GW (G0W0 from PBE) run on Ca3PCl3 (Pm-3m) finished: calculated Eg (direct) = 3.446 eV
HSE06@PBE run on K2AuAs (Cmcm), -1% biaxial strain in the (001) plane finished: calculated Eg (direct) = 1.555 eV
HSE06@PBE run on In2BSbAs2 (Imm2), -1.5% biaxial strain in the (001) plane finished: calculated Eg (direct) = 0.790 eV
HSE06 hybrid DFT run on gallium(III) sulfide (R-3c), +2.4% biaxial strain in the (0001) plane (remark: doubtful: the step to a band edge, which was taken from another method's bands, may not hold here) finished: calculated Eg (direct) = 1.233 eV [experimental value: unstrained Ga2S3 (Cc): band gap = 3.2 eV]
HSE06@PBE run on InGa3Se4 (Cm), -0.8% biaxial strain in the (100) plane finished: calculated Eg (direct) = 1.612 eV
GW (G0W0 from PBE) run on SnGeSi6 (P-42m) finished: calculated Eg (direct) = 0.552 eV
PBE0 run on TaBiV2O10 (Pm) finished: calculated Eg (direct) = 2.574 eV
PBEsol+D3(BJ)-ATM run on LiOH (P4/nmm), -0.8% uniaxial strain along [110] finished: calculated Eg (direct) = 4.277 eV
HSE06@PBE run on MgZn5S4Te2 (P3m1), +3% biaxial strain in the (0001) plane finished: calculated Eg (direct) = 1.189 eV
GW (G0W0 from PBE) run on rutile magnesium fluoride (P42/mnm), -0.8% biaxial strain in the (001) plane finished: calculated Eg (direct) = 11.21 eV [experimental value: unstrained MgF2 (P42/mnm): optical gap = 11.8 eV (single crystal, approximate one-photon absorption edge)]
GW (G0W0 from PBE) run on Ga2AlP3 (P3m1) finished: calculated Eg (direct) = 2.606 eV
HSE06 hybrid DFT run on In3P2As (Imm2), +1.5% uniaxial strain along [100] finished: calculated Eg (direct) = 0.762 eV
HSEsol run on TiSn3S8 (R-3m) finished: calculated Eg (direct) = 1.372 eV
HSE06@PBE run on Sn3Si2GeS12 (P1) finished: calculated Eg (direct) = 2.576 eV
revPBE run on Zn2SSe (P-4m2) finished: calculated Eg (direct) = 1.553 eV
DFT (PBE) run on Zn3SO2 (Cmc21), +1% biaxial strain in the (001) plane finished: calculated Eg (direct) = 1.224 eV
DFT (PBEsol) run on pseudocubic cadmium indium selenide, +1% biaxial strain in the (001) plane, other dimensions held finished: calculated Eg (direct) = 0.848 eV [experimental value: unstrained CdIn2Se4 (pseudocubic, P-42m): smallest direct gap = 1.72 eV (300 K, optical)]
GLLB-SC run on Cu2Sc2S3Se (C2), at 1.5 GPa finished: calculated Eg (direct) = 2.785 eV
GLLB-SC run on PbCl2, sheet, +3% biaxial strain in its plane finished: calculated Eg (direct) = 6.038 eV
HSE06@PBE run on alpha-CsPbI3 (Pm-3m), at 2 GPa finished: calculated Eg (direct) = 1.365 eV
DFT (PBE) run on Cd3ZnSSe3 (Pm), +2.4% biaxial strain in the (001) plane, other dimensions held finished: calculated Eg (direct) = 0.490 eV
DFT (PBEsol) run on Be3ZnO3S (Pm) finished: calculated Eg (direct) = 1.400 eV
HSEsol run on zirconium silicate (P21), on the lattice of GeSiO4 finished: calculated Eg (direct) = 6.656 eV
HSE06@PBE run on Hf5SiN8 (I-4), at 8 GPa finished: calculated Eg (direct) = 2.622 eV